Formula  Space group  System  Method  Result
Pt3B  P6322  (0001) surface  r²SCAN  surface energy per unit area 1.47 J/m^2
Co5GeB2  I4/mcm, #140  -  r²SCAN  mass density 8.38 g/cc; decomposition energy (negative if stable) 42 meV/atom; energy of cohesion 5.11 eV per atom; DOS at the Fermi level 0.32 per eV per atom
Tl4Cu3CdF12  Im-3, #204  -  r²SCAN  compression modulus 66 GPa
NbCoRu  P63/mmc  -  r²SCAN  net magnetization 0.00 Bohr magnetons per atom
TaMo2C3  P6_3/mmc, #194  -  r²SCAN  calculated Eg 0.00 eV
NaBiTiO4  P2_1/c, #14  -  r2SCAN+rVV10  cell volume per atom 13.1 A^3/atom
La12AuTa3O28  P2/m, #10  -  r2SCANh  calculated SOC-corrected band gap 2.49 eV; mass density 7.24 g/cc; decomposition energy (negative if stable) 25 meV/atom
ScPd6Sn(201) surface  P4/mmm, #123  -  r²SCAN  work function 4.53 eV